DFT results

r2SCAN+rVV10 gives SrAlSiH [P3m1, No. 156] a volume of 18.9 Å^3/atom. HSE06 gives hollandite-type MnO2 a magnetic moment of 0.00 Bohr magnetons per atom. r²SCAN gives Bi2NiTiO6 [Pc, No. 7] a ΔH_f of -1.88 eV per atom. r²SCAN gives HfZrAs4 [P21/m, No. 11] a magnetic moment of 0.00 Bohr magnetons per atom. HSE06 gives LaAuO3 [Ama2] a computed smallest valence-to-conduction band separation at the same k-point of 3.49 eV. HSE06 predicts that NH4(HF)2F [Imm2, No. 44] has a computed smallest valence-to-conduction band separation at the same k-point of 9.38 eV. r2SCAN+rVV10 gives TlPb2ScS4 [Cmmm, No. 65] a volume of 24.7 Å^3/atom. r²SCAN gives Ce2CoGe6 [Amm2, No. 38] a volume of 20.1 Å^3/atom. r2SCAN linear response gives Cs3CoFeO5 [Pm] (transition: Curie) a Curie-Weiss temperature from linear response of -1455 K and a width of the magnon spectrum calculated by linear response of 183 meV. r2SCAN+rVV10 predicts that Ca3VN3 [P63/m, No. 176] has a mass density of 3.09 g/cc, an energy relative to competing phases of 36 meV per atom and a cohesive energy of 4.98 eV per atom. r2SCAN+rVV10 gives AgAl2Cl7 [P2/c] a magnetic moment of 0.00 Bohr magnetons per atom. optB86b-vdW predicts that Sb4Se3SI4 [Pm, No. 6] has a mass density of 5.60 g/cc and an energy relative to competing phases of 1 meV per atom.